Calculated properties

When an O vacancy near the interface of HfO2 on In-terminated InP(001) (3.3 Å into the amorphous HfO2 from interface 1, the upper cation-terminated (001) face of InP against HfO2, at a site bonded to 4 Hf) is calculated with DFT (r2SCAN) (remark: one site in one model; one charge is only metastable; not converged with the cell's size; a lower structure may be missing; the same calculation in HSE06 missed its lab check), the E(+2/+1) − EV, with EV of InP is 4.30 eV and the E(+2/0) − EV, with EV of InP is 3.01 eV.

When interstitial hydrogen near the interface of an Al₂O₃ layer on In-terminated InP(001) (1.7 Å into the InP from interface 2, the lower cation-terminated (001) face of InP against Al2O3, bonded to 1 P at charge +1, bonded to 1 P at charge -1) is calculated with HISS (remark: one site in one model; one charge is only metastable; the same calculation in HSE06 missed its lab check), the E(+1/0) − EV, with EV of InP is 1.82 eV.